Simulation summary

At the PBEsol level, ZnHg₃Cd₂Te₆ (space group P3m1) (P3m1 order with 40% unlike pairs) shows a theoretical energy band gap of 0.00 eV.
At the SevenNet-l3i5 (machine-learned potential) level, VTiLa₂S₆ (space group Fm-3m) shows a heat of formation of -1.52 eV atom⁻¹.
At the LDA level, AuPdCs₂F₆ (space group Fm-3m) shows a heat of formation of -2.10 eV atom⁻¹.
At the EAM (force field) level, WMo2 (space group P-3m1) (-0.5% biaxial strain in the (0001) plane) shows a volume per atom of 15.7 Å³ per atom.
At the PBE level, Ag3AsSe3 (space group R3c) (-1% biaxial strain in the (0001) plane) shows a direction-averaged hole mass mh (harmonic mean) of 0.560 m₀, an energy difference ΔE with respect to the unstrained lattice of 0.299 meV/atom and an avg. in-plane stress (+ = tension) of -0.190 GPa.
According to PBEsol, A15 AlNb₃ (space group Pm-3n) has a volume per atom of 17.0 Å³ per atom.
According to SevenNet-l3i5 (machine-learned potential), Ta3NbIr4 (space group I4/mmm) (remark: without LO-TO splitting) has a highest optical phonon frequency at Γ of 169 1/cm.
According to PBEsol, CdSiAs2 (space group R3m) (+2.4% biaxial strain in the (0001) plane) has a volume per atom of 25.3 Å³ per atom.
According to PBE+U, MnCu₃F₆ (space group R-3) has a maximum local spin moment of 4.670 Bohr magnetons.
At the PET-MAD-S 1.6 (machine-learned potential) level, SnSbBr (space group P3m1) (remark: doubtful: it includes the strain energy of another functional's geometry) shows a heat of formation of -0.16 eV atom⁻¹.
At the r2SCAN level, AlScLi₂O₄ (space group P-3m1) shows an electron band mass of 0.51 m₀.
According to PBEsol, GaInO₃ (space group Cm) has a length of lattice vector a of 12.19 Å, a b lattice parameter of 3.179 Å, a lattice parameter c of 6.434 Å, a calculated density of 6.446 g cm⁻³, a mean nearest-neighbour (NN) spacing of 1.955 Å and a conventional unit cell angle β of 106.1 °.